crystal & space group & method & ΔE_f [eV atom⁻¹] \\
\hline
Al2CuLiMg28O32 & Cmmm, orthorhombic & r2SCANh & -2.91 \\